{"compound": "AlH(CH3) adsorbed on Al/Ni-terminated NiAl(110) precovered with 2.4 dmap per nm²", "system": "1.64 nm² cell, dmap: 1-dimethylamino-2-propoxide", "method": "r2SCAN+rVV10//rev-vdW-DF2", "remark": "the same calculation in rev-vdW-DF2 missed its lab check on clean surfaces; the layer has a lower arrangement that the search missed", "energy of formation from Al(s) and CH4(g) [eV]": -1.23}